Q: What does r2SCAN+rVV10 give for the (110) surface of zinc blende (F-43m) AlN (with water at a chemical potential of -1.5 eV from a free molecule's energy at 0 K, lowest termination found) (remark: this method missed its lab check)?
A: The surface energy is 0.61 J/m².

Q: What does r2SCAN+rVV10 give for the (001) surface of monoclinic (P21/c) Hf0.5Zr0.5O2 (bare, lowest termination found) (remark: not checked against measurements)?
A: The surface energy is 1.85 J/m².

Task: estimate the r2SCAN+rVV10 result for the (010) surface of non-polar orthorhombic (Pbcn) HfO2 (with water at a chemical potential of -1.5 eV from a free molecule's energy at 0 K, lowest termination found) (remark: not checked against measurements).
Answer: surface energy 1.74 J/m² and water coverage 0 H2O per nm²

Task: estimate the r2SCAN+rVV10 result for the (100) surface of ferroelectric orthorhombic ZrO₂ (Pca2_1) (polar axis c, with water at a chemical potential of -1.5 eV from a free molecule's energy at 0 K, lowest termination found) (remark: this method missed its lab check).
Answer: surface energy 1.46 J/m²

Q: What does r2SCAN+rVV10 give for the (110) surface of rutile (P42/mnm) TiO2 (bare, lowest termination found) (remark: not checked against measurements)?
A: The surface energy is 0.89 J/m².

Task: estimate the r2SCAN+rVV10 result for the (210) surface of rock salt (Fm-3m) MgO (with water at a chemical potential of -1.5 eV from a free molecule's energy at 0 K, lowest termination found) (remark: this method missed its lab check).
Answer: surface energy 1.56 J/m²

Task: estimate the r2SCAN+rVV10 result for the (010) surface of θ (C2/m) Al2O3 (with water at a chemical potential of -1.0 eV from a free molecule's energy at 0 K, lowest termination found) (remark: not checked against measurements).
Answer: surface energy 2.29 J/m² and water coverage 0 H2O per nm²

Q: What does r2SCAN+rVV10 give for the (100) surface of α-PbO2-type (Pbcn) SnO2 (bare, lowest termination found) (remark: not checked against measurements)?
A: The surface energy is 2.15 J/m².